[detailed balance with unit sticking on r2SCAN+rVV10//rev-vdW-DF2] ScBr3 adsorbed on Sc/Si-terminated ScSi(010) (axes c < a < b) (remark: the same calculation in rev-vdW-DF2 missed its lab check on binding energies; the program warned about an electronic state): base-10 logarithm of the desorption rate constant in s⁻¹ at 200 °C = -27.0, base-10 logarithm of the desorption rate constant in s⁻¹ at 300 °C = -19.2, base-10 logarithm of the desorption rate constant in s⁻¹ at 400 °C = -13.8
[detailed balance with unit sticking on optB88-vdW//rev-vdW-DF2] Al(C₂H₅)₂F adsorbed on the Al/Ir-terminated IrAl(110) surface (remark: the same calculation in rev-vdW-DF2 missed its lab check on binding energies): base-10 logarithm of the desorption rate constant in s⁻¹ at 200 °C = -3.7, base-10 logarithm of the desorption rate constant in s⁻¹ at 300 °C = 0.3, base-10 logarithm of the desorption rate constant in s⁻¹ at 400 °C = 3.1
[detailed balance with unit sticking on optB88-vdW//rev-vdW-DF2] Ti(N(CH3)2)2Cl2 adsorbed on Al-terminated Al3Ti(110) (remark: the same calculation in rev-vdW-DF2 missed its lab check on binding energies): base-10 logarithm of the desorption rate constant in s⁻¹ at 200 °C = -1.2, base-10 logarithm of the desorption rate constant in s⁻¹ at 300 °C = 2.8, base-10 logarithm of the desorption rate constant in s⁻¹ at 400 °C = 5.5
[detailed balance with unit sticking on RPBE//rev-vdW-DF2] CH3CHNCH3 adsorbed on Ni/Si-terminated NiSi(111) (remark: the same calculation in rev-vdW-DF2 missed its lab check on binding energies): base-10 logarithm of the desorption rate constant in s⁻¹ at 200 °C = 8.2, base-10 logarithm of the desorption rate constant in s⁻¹ at 300 °C = 10.0, base-10 logarithm of the desorption rate constant in s⁻¹ at 400 °C = 11.2
[detailed balance with unit sticking on r2SCAN+rVV10//rev-vdW-DF2] SiI₃CH₂CHCH₂ on the silicon-terminated IrSi(011) surface, Miller index referred to axes b < a < c (remark: the same calculation in rev-vdW-DF2 missed its lab check on binding energies): base-10 logarithm of the desorption rate constant in s⁻¹ at 200 °C = -0.1, base-10 logarithm of the desorption rate constant in s⁻¹ at 300 °C = 3.4, base-10 logarithm of the desorption rate constant in s⁻¹ at 400 °C = 5.8
[detailed balance with unit sticking on r2SCAN+rVV10//rev-vdW-DF2] [Al(N(CH₃)₂)2(Me-amd)] adsorbed on a (110)-oriented RhAl substrate with a mixed Al/Rh terminating layer, Me-amd: N,N'-dimethylacetamidinate (remark: the same calculation in rev-vdW-DF2 missed its lab check on binding energies): base-10 logarithm of the desorption rate constant in s⁻¹ at 200 °C = -6.4, base-10 logarithm of the desorption rate constant in s⁻¹ at 300 °C = -1.3, base-10 logarithm of the desorption rate constant in s⁻¹ at 400 °C = 2.3
[detailed balance with unit sticking on rev-vdW-DF2] RuF₅ adsorbate on Ru/Si-terminated RuSi(110) in the CsCl structure (remark: this method missed its lab check on binding energies; some starts fell apart, so it may be short-lived): base-10 logarithm of the desorption rate constant in s⁻¹ at 200 °C = -27.5, base-10 logarithm of the desorption rate constant in s⁻¹ at 300 °C = -19.9, base-10 logarithm of the desorption rate constant in s⁻¹ at 400 °C = -14.7
[detailed balance with unit sticking on RPBE//rev-vdW-DF2] NO adsorbed on Ir(211) (remark: the same calculation in rev-vdW-DF2 missed its lab check on binding energies): base-10 logarithm of the desorption rate constant in s⁻¹ at 200 °C = -10.0, base-10 logarithm of the desorption rate constant in s⁻¹ at 300 °C = -5.5, base-10 logarithm of the desorption rate constant in s⁻¹ at 400 °C = -2.3